Computed values

methylated amorphous SiO2 with 2.8 × 10¹⁴ Si-CH3/cm² and 1.4 × 10¹⁴ OH/cm² (SiOCH model), tricarbonyl(trimethylenemethane)ruthenium adsorbed on a full inhibitor layer of HCOOH (bound by HCOOH + OH* → CHO2* + H2O; 1.4 per nm²), less one molecule per cell,, surface cell area 1.45 nm² | transition-state theory on HSE06-D3(BJ)//r2SCAN+rVV10 (remark: not checked against measurements; one patch of a glass that a learned potential made; the slab may have a lower form; with estimated vibrations) | log10(k_des/s⁻¹) for molecular desorption at 150 °C 11.8 | log10(k_des/s⁻¹) for molecular desorption at 250 °C 12.9